* lead zirconate in Pbam, Be incorporated on the Zr sublattice (BeZr): r²SCAN nearest-neighbour distance dNN of Be (neighbour: O), charge 0 1.56 Å, off-center distance of the Be dopant, charge state 0 1.04 Å, nearest-neighbour distance dNN of Be (neighbour: O), charge -2 1.59 Å, off-center distance of the Be dopant, charge state -2 1.01 Å